First-principles data

KBaBi in P63/mmc, (11-20) surface, 12.1 Å film; HSE06; calculated electronic band gap: 0.31 eV
(11-20)-oriented trigonal SrCaCu2P2 surface in P-3m1, 6.0 Å slab; HSE06; calculated electronic band gap: 1.12 eV